We ran r²SCAN+rVV10 on single Sr atom on free-standing ML h-BN with an B-rich 5-7 tilt grain boundary (B-B bonds, misorientation 21.8°) (remark: not checked against measurements; assumes that the spin changes freely) and found that its out-of-plane diffusion barrier across the sheet from the top side, from the landing site is 6.65 eV and its Ea for penetration of the sheet from below, from the landing site is 6.67 eV.
We ran r²SCAN+rVV10 on one V atom on free-standing monolayer 1H-MoSe2 with one Se vacancy in the upper face (remark: not checked against measurements; from below, a trap on the path costs more to leave) and found that its out-of-plane diffusion barrier across the sheet from the top side, from the landing site is 2.63 eV and its Ea for penetration of the sheet from below, from the landing site is 0.73 eV.
We ran RPBE on r²SCAN+rVV10 geometries on a single Mo atom on unsupported graphene with a 5-7-7-5 Stone-Wales defect (remark: not checked against measurements; assumes that the spin changes freely) and found that its energy barrier for passing through the monolayer from the landing site is 2.76 eV.
We ran RPBE on r²SCAN+rVV10 geometries on one Al atom on free-standing monolayer 1H-MoSe2 with O in place of one Se of the upper face (remark: not checked against measurements) and found that its out-of-plane diffusion barrier across the sheet from the top side, from the landing site is 2.91 eV and its Ea for penetration of the sheet from below, from the landing site is 2.23 eV.
We ran HSE06+rVV10 on r²SCAN+rVV10 geometries on Ag adatom on a free-standing 1H-WS2 monolayer with two neighbouring V_S2 column vacancies, top and bottom S missing in each (remark: not checked against measurements) and found that its energy barrier for passing through the monolayer from the landing site is 3.47 eV.
We ran RPBE on r²SCAN+rVV10 geometries on one Ni adatom on free-standing monolayer 1H-MoS2 with three vacant S columns around one ring (remark: not checked against measurements; assumes that the spin changes freely; leaving the opening costs more) and found that its energy barrier for passing through the monolayer from the landing site is 0.96 eV.
We ran RPBE on r²SCAN+rVV10 geometries on single-atom Ag on a suspended graphene monolayer with a 21.8° misorientation tilt grain boundary built from pentagons and heptagons (remark: not checked against measurements) and found that its energy barrier for passing through the monolayer from the landing site is 7.48 eV.
We ran rev-vdW-DF2 on r²SCAN+rVV10 geometries on lone Hf atom on a free-standing 1H-MoS2 sheet, one layer thick, with Nb substituting for one Mo (remark: not checked against measurements; a trap on the path costs more to leave; assumes that the spin changes freely) and found that its energy barrier for passing through the monolayer from the landing site is 2.84 eV.
When one Sb atom on free-standing monolayer 1H-MoSe2 with one Se vacancy in the upper face is calculated with r²SCAN+rVV10 (remark: not checked against measurements), the out-of-plane diffusion barrier across the sheet from the top side, from the landing site is 6.70 eV and the Ea for penetration of the sheet from below, from the landing site is 3.48 eV.
When one Ga atom on unsupported monolayer 1H-MoS2 with a 21.8° tilt boundary of pentagon-heptagon pairs, S-S bonded is calculated with RPBE on r²SCAN+rVV10 geometries (remark: not checked against measurements; assumes that the spin changes freely), the energy barrier for passing through the monolayer from the landing site is 1.48 eV.
When single Mo atom on suspended pristine single-layer 1H-MoS2, 6% biaxial tension applied is calculated with rev-vdW-DF2 on r²SCAN+rVV10 geometries (remark: not checked against measurements; may not be converged; a trap on the path costs more to leave; assumes that the spin changes freely; this method shows no barrier at that structure), the energy barrier for passing through the monolayer from the landing site is -0.26 eV.
We ran RPBE on r²SCAN+rVV10 geometries on a single Na adatom on suspended single-layer 1H-MoS2 in which one vertical S pair is replaced by O (remark: not checked against measurements) and found that its energy barrier for passing through the monolayer from the landing site is 7.22 eV.